Calculated properties

1. Au-Ag compound AuAg2 (Immm): PET-OMat-S (machine-learned potential) enthalpy of formation -0.06 eV atom⁻¹
2. Ag5Ge (silver germanide) (Amm2): rMS-RPBEl (remark: doubtful: it includes the strain energy of another functional's geometry) enthalpy of formation 0.04 eV atom⁻¹